LaNiInRuO6 (space group P2/c) was studied in r2SCAN+U, where its mass per unit volume equals 7.20 g/cm^3 and its decomposition energy ΔEd (compound minus competing phases) equals 51 meV atom⁻¹.
BBe2SiZr2 (space group P-62m, hexagonal) was studied in r2SCAN meta-GGA, where its atomic volume equals 13 Å^3/atom.
GaInN4Zn3 (space group Cmc21, orthorhombic) was studied in r2SCAN meta-GGA, where its mass per unit volume equals 6.49 g/cm^3, its decomposition energy ΔEd (compound minus competing phases) equals 37 meV atom⁻¹, its energy of cohesion equals 3.35 eV atom⁻¹ and its Fermi-level density of states equals 0.00 per eV per atom.
NO2YZr (space group P-3m1, trigonal) was studied in r2SCAN meta-GGA, where its net magnetization equals 0.0 μ_B/atom.
AgBiI (space group P-3m1) was studied in optB86b-vdW, where its atomic volume equals 37 Å^3/atom.
Within r2SCAN+rVV10, NaSr2CdSnBi (space group P3m1) is found to have an E_f of -0.7 eV atom⁻¹.
MgMn2Te3 (space group Cmc21, orthorhombic) was studied in r2SCAN+rVV10, where its maximum local magnetic moment equals 4.36 μB, its saturation magnetic polarisation Js equals 0.00 T and its E(lowest non-FM order) − E(FM) equals -68 meV per magnetic atom.
Within r2SCAN meta-GGA, FO4Sr2V (space group Pna21, orthorhombic) is found to have a calculated bandgap of 3.9 eV.
Within r2SCAN+rVV10, FeGa2S5 (space group Pmn21) is found to have a net magnetization of 0.0 μ_B/atom.
Within r2SCAN meta-GGA, NaO6ReSi (space group P21, monoclinic) is found to have a net magnetization of 0.0 μ_B/atom.
As3Co2Nb (space group Pnma, orthorhombic) was studied in r2SCAN+rVV10, where its E_f equals -0.3 eV atom⁻¹.
Within r2SCAN+U, AsBiFe2O6 (space group Cmc21, orthorhombic) is found to have a mass per unit volume of 6.07 g/cm^3 and a decomposition energy ΔEd (compound minus competing phases) of 82 meV atom⁻¹.